DFT results

According to rev-vdW-DF2, subsurface N interstitial at the Si-terminated (112) surface of tetragonal MoSi2 (weakest-bound of 4 N_ads per cell (4.8 nm⁻²) taken to its lowest-energy N_sub site ≤ 2.15 Å deep, the rest remaining N_ads) has a shortest N–Mo distance of 2.17 Å.